When (1,3-cyclohexadiene)(methylcyclopentadienyl)iridium adsorbed on a full inhibitor layer of (dimethylamino)trimethylsilane (bound by SiMe3(NMe2) + H* → SiC3H9* + C2H7N; 0.7 per nm²) on methylated a-SiO2 (SiOCH model) with 2.8 Si-CH3 and 1.4 OH per nm² (1.45 nm² cell) is calculated with HSE06-D3(BJ)//r2SCAN+rVV10 (remark: not checked against measurements; one patch of a glass that a learned potential made; the slab may have a lower form), the molecular adsorption energy (negative if bound) is -0.79 eV.

When the reaction [C6H4N3]* + HfCp(NMe2)3 → NMe2* + [C6H4N3]Hf(C5H5)(NMe2)2* (HfCp(NMe2)3 = (cyclopentadienyl)tris(dimethylamido)hafnium) at a full inhibitor layer of benzotriazole (bound by benzotriazole + OH* → C6H4N3* + H2O; 4.2 per nm²) on amorphous HfO2 surface with an OH density of 6.7 nm⁻² (1.19 nm² cell, gas at 10 Pa) is calculated with transition-state theory on optB88-vdW//r2SCAN+rVV10 (remark: not checked against measurements; a higher saddle may lie on the way; from a constrained structure, not a true saddle; one patch of a glass that a learned potential made; with estimated vibrations), the Arrhenius activation energy of the reaction from the adsorbed state (250 °C) is 2.82 eV, the log10 of the rate constant of the reaction from the adsorbed state in s⁻¹ (250 °C) is -19.0 and the log10 of the reaction probability per collision (250 °C) is -27.8.

When the reaction Ru(PhEt)(Et-chd) → Ru(PhEt)* + Et-chd* (Ru(PhEt)(Et-chd) = (1-ethyl-1,4-cyclohexadiene)(ethylbenzene)ruthenium) at a full inhibitor layer of acetic acid (bound by AcOH → C2H3O2* + ½ H2; 6.7 per nm²), less one molecule per cell, on bare copper(111) (1.48 nm² cell, gas at 10 Pa) is calculated with transition-state theory on optB88-vdW//r2SCAN+rVV10 (remark: not checked against measurements; a surface atom is drawn up, over an unknown barrier; from a constrained structure, not a true saddle; the inhibitors move aside, over an unknown barrier; with estimated vibrations), the log10 of the rate constant of the reaction from the adsorbed state in s⁻¹ (250 °C) is -10.8.

When the reaction MoF6 → MoF5* + F* at a full inhibitor layer of ethanol (bound by EtOH → C2H5O* + ½ H2; 6.7 per nm²) on bare tungsten(110) (1.48 nm² cell, gas at 10 Pa) is calculated with transition-state theory on rev-vdW-DF2//r2SCAN+rVV10 (remark: not checked against measurements; from a constrained structure, not a true saddle; the adsorbed precursor is ionized, so this holds only at about one per cell; the rate leaves out the wait in a deeper state, so may be far too fast; the top may be a constrained point on the way into the layer; with estimated vibrations), the Arrhenius activation energy of the reaction from the adsorbed state (400 °C) is 1.05 eV and the log10 of the rate constant of the reaction from the adsorbed state in s⁻¹ (400 °C) is 4.5.

When the reaction Ru(EtCp)2 → C14H17Ru* + H* (by C-H scission; Ru(EtCp)2 = bis(ethylcyclopentadienyl)ruthenium) on bare ruthenium(10-10) (0.92 nm² cell, gas at 10 Pa) is calculated with transition-state theory on optB88-vdW//r2SCAN+rVV10 (remark: r2SCAN+rVV10 missed its lab check on sticking probabilities; crowded by its periodic images; its electronic state is in doubt; r2SCAN+rVV10's magnetism here may be an artefact; the adsorbed molecule has a nearly broken bond), the Arrhenius activation energy of the reaction from the adsorbed state (250 °C) is 0.22 eV and the log10 of the rate constant of the reaction from the adsorbed state in s⁻¹ (250 °C) is 11.1.

We ran transition-state theory on rev-vdW-DF2//r2SCAN+rVV10 on H2 adsorbed on a full inhibitor layer of pivalic acid (bound by tBuCOOH → C5H9O* + O* + ½ H2; 2.6 per nm²) on bare molybdenum(110) (1.54 nm² cell, gas at 10 Pa) (remark: r2SCAN+rVV10 missed its lab check on layers' densities and losses) and found that its log10 of the equilibrium fractional coverage by the intact molecule, ignoring reactions (250 °C) is -8.0.

When the reaction Ru(EtCp)(NC4H4) → C11H12NRu* + H* (by C-H scission, on the surface's metal atoms; Ru(EtCp)(NC4H4) = (ethylcyclopentadienyl)(pyrrolyl)ruthenium) at a full inhibitor layer of aniline (bound by aniline → C6H6N* + ½ H2; 4.5 per nm²) on clean TiN(100) surface (1.78 nm² cell, gas at 10 Pa) is calculated with transition-state theory on r2SCAN+rVV10 (remark: not checked against measurements; from a constrained structure, not a true saddle; its electronic state is in doubt; the inhibitors move aside, over an unknown barrier; with estimated vibrations), the Arrhenius activation energy of the reaction from the adsorbed state (250 °C) is 4.60 eV, the log10 of the prefactor of the reaction from the adsorbed state in s⁻¹ (250 °C) is 13.1 and the log10 of the rate constant of the reaction from the adsorbed state in s⁻¹ (250 °C) is -31.2.